Calculated properties

At the DFT (r2SCAN) level, rhombohedral RbClF2 (No. 166) shows a static dielectric constant ε_0 of 5.9. At the DFT (r2SCAN) level, rhombohedral Al4C3 (No. 166) (-1.5% equibiaxial strain in (11-20)) shows a calculated direct gap E_g,dir of 2.330 eV. According to SevenNet-0 (machine-learned potential), monoclinic ordered Cd0.25Hg0.25Zn0.5S (No. 8) (at p = 6 GPa) has a volume of 21.4 Å³/atom. According to r2SCAN+SOC, trigonal InBAl6N8 (No. 156) has a hole effective mass (harmonic mean over directions) of 0.799 m₀. At the DFT-PBEsol level, orthorhombic ordered In0.2Ga0.2Al0.6Sb (No. 44) shows a volume of 30.2 Å³/atom. According to HSEsol, orthorhombic Ba2Cu2In (No. 71) has a calculated VBM–CBM gap of 0.00 eV. At the DFT (r2SCAN) level, tetragonal Pb2CaAsBr2Cl (No. 123) shows a formation energy per atom of -1.23 eV per atom. At the DFT-PBEsol level, Pt3Cu (P4/mmm) shows an ab-plane electron-phonon resistivity at room temperature of 10.17 micro-ohm cm, a phonon resistivity ρ_ph parallel to c at room temperature of 12.19 micro-ohm cm, a λ_ep of 0.417 and an electronic MFP λ_e (T = 300 K) of 6.178 nm.